Simulation summary

| Crystal | Space group | Method | σ$_{abs}$/V for a small spherical nanoparticle in water at λ = 400–700 nm [μm²/μm³] | σ$_{abs}$/V for a small spherical nanoparticle in water at λ = 700–1350 nm [μm²/μm³] |
|---|---|---|---|---|
| ZrPdZn$_{2}$ | Cmcm | r2SCAN | 17 | 5.7 |
| Sc$_{2}$NbZn$_{6}$ | P6/mmm | r2SCAN | 18 | 6.1 |
| Ta5Fe4Ru | P4/mmm | r2SCAN | 10 | 4.6 |
| perovskite-type PrRh₃B | - | r2SCAN | 11 | 3.6 |
| Au$_{4}$ZnAl | C2/c | r2SCAN | 14 | 2.9 |
| Ti$_{2}$Ag$_{3}$ | P4/nmm | r2SCAN | 17 | 4.4 |
| BaIn$_{2}$Sb | P4mm | r2SCAN+rVV10 | 9.2 | 3.0 |
| Sr2Pd3Cu | P63/mmc | r2SCAN | 19 | 5.7 |
| Zr$_{2}$MoB$_{2}$ | P4/mbm | r2SCAN | 13 | 5.6 |
| In12GaSn3 | P4/mmm | r2SCAN | 4.1 | 1.3 |
| Cs4KMg3F12 | Im-3m | r2SCAN | 0.10 | 1.2 |
| CaSc$_{3}$Rh$_{4}$ | R-3m | r2SCAN | 25 | 5.3 |